DFT results

La2FeIr4Pb3 in P-4m2, no. 115
functional: r2SCAN
lowest Γ-point phonon frequency excluding acoustic modes (imaginary reported as negative): -51.74 cm^-1

AuInO2 in R-3m, no. 166, on the lattice of AgInO2
functional: PBEsol
lowest Γ-point phonon frequency excluding acoustic modes (imaginary reported as negative): 94.78 cm^-1